SnZnNi6 (space group #187) | hybrid DFT (HSE06) | electronic DOS in a window of about ±0.4 eV centered on the Fermi energy: 0.372 states/eV per atom | degree of spin polarisation around EF: -34.47 % | largest atomic spin magnetic moment: 0.687 Bohr magnetons
Pb2Ru (space group #123) | GAM | electronic DOS in a window of about ±0.4 eV centered on the Fermi energy: 1.095 states/eV per atom
Al6CuNi3Pt2 (space group #38) | DFT (r2SCAN) | electronic DOS in a window of about ±0.4 eV centered on the Fermi energy: 0.309 states/eV per atom
AgZn2MnS4 (space group I-42m), Sb substituting for S, 1 in 16 | rev-vdW-DF2 | electronic DOS in a window of about ±0.4 eV centered on the Fermi energy: 0.289 states/eV per atom | degree of spin polarisation around EF: 79.78 % | total magnetic moment per cell: 14.97 Bohr magnetons | largest atomic spin magnetic moment: 3.734 Bohr magnetons
Ag6Pt5 (space group #8), neutral V_Ag defect (site 1 of 6), cell size N_atoms = 33 | DFT (r2SCAN) | electronic DOS in a window of about ±0.4 eV centered on the Fermi energy: 0.521 states/eV per atom
CuCa2O3 (space group #71), Bi_Ca defect, site fraction 1/10 | AM05 | electronic DOS in a window of about ±0.4 eV centered on the Fermi energy: 0.184 states/eV per atom
epsilon-Ti2N, neutral V_Ti defect, cell size N_atoms = 24 | DFT (r2SCAN) | electronic DOS in a window of about ±0.4 eV centered on the Fermi energy: 0.557 states/eV per atom
Ti4V3C2N5 (space group P-1) | hybrid DFT (HSE06) | electronic DOS in a window of about ±0.4 eV centered on the Fermi energy: 0.353 states/eV per atom
AlGa5N5As (space group #8) | hybrid DFT (HSE06) | electronic DOS in a window of about ±0.4 eV centered on the Fermi energy: 0.027 states/eV per atom
Zn3Au2Nb (space group #123), neutral N_i defect, cell size N_atoms = 24 | DFT (r2SCAN) | electronic DOS in a window of about ±0.4 eV centered on the Fermi energy: 0.381 states/eV per atom
SnInLaCa (space group #216), neutral Sn_Ca defect, cell size N_atoms = 32 | DFT (r2SCAN) | electronic DOS in a window of about ±0.4 eV centered on the Fermi energy: 0.591 states/eV per atom
L12 Co3Ta (space group #221), Mo_Ta defect, site fraction 1/8 | DFT-PBEsol | electronic DOS in a window of about ±0.4 eV centered on the Fermi energy: 1.028 states/eV per atom
Th7Te12 (space group P-6) | DFT (r2SCAN) | electronic DOS in a window of about ±0.4 eV centered on the Fermi energy: 0.389 states/eV per atom
SnZn2Mg3 (space group #123), neutral Mg_Sn defect, cell size N_atoms = 54 | DFT-PBEsol | electronic DOS in a window of about ±0.4 eV centered on the Fermi energy: 0.364 states/eV per atom
InMo5V6 (space group #71) | HSE12s | electronic DOS in a window of about ±0.4 eV centered on the Fermi energy: 0.634 states/eV per atom
CrPt6Ni (space group P4/mmm), neutral Pt vacancy (next to 4 Ni and 8 Pt), 32-atom cell | DFT (r2SCAN) (remark: doubtful: the cells may be in different spin or electronic states, so their differences needn't come from the stated change) | electronic DOS in a window of about ±0.4 eV centered on the Fermi energy: 1.113 states/eV per atom | degree of spin polarisation around EF: 10.31 %
Pd7Te (space group Fm-3m), neutral Pd-on-Te antisite, 32-atom cell | vdW-DF | electronic DOS in a window of about ±0.4 eV centered on the Fermi energy: 1.398 states/eV per atom
Mo2Ta2Se7Te (space group #6), neutral Se_Mo defect (next to 5 Se and 1 Te), cell size N_atoms = 24 | r2SCAN+SOC | electronic DOS in a window of about ±0.4 eV centered on the Fermi energy: 0.401 states/eV per atom
SnGaAg14 (space group #38) | DFT-PBEsol | electronic DOS in a window of about ±0.4 eV centered on the Fermi energy: 0.282 states/eV per atom
Ti2ZrHf3N6 (space group #123) | rMS-RPBEl | electronic DOS in a window of about ±0.4 eV centered on the Fermi energy: 0.381 states/eV per atom
Ag3Al4 (space group R3), neutral Al interstitial, 28-atom cell | mBEEF | electronic DOS in a window of about ±0.4 eV centered on the Fermi energy: 0.313 states/eV per atom
ordered TaW1.5Mo1.5 (space group #25), neutral O_i defect, cell size N_atoms = 32 | DFT (r2SCAN) | electronic DOS in a window of about ±0.4 eV centered on the Fermi energy: 0.455 states/eV per atom
Ru6CoAg (space group P4/mmm), neutral Co vacancy, 32-atom cell | BEEF-vdW | electronic DOS in a window of about ±0.4 eV centered on the Fermi energy: 1.500 states/eV per atom
TiTaNb2Co8 (space group P-4m2) | DFT-PBEsol | electronic DOS in a window of about ±0.4 eV centered on the Fermi energy: 1.450 states/eV per atom | degree of spin polarisation around EF: -7.16 % | largest atomic spin magnetic moment: 0.284 Bohr magnetons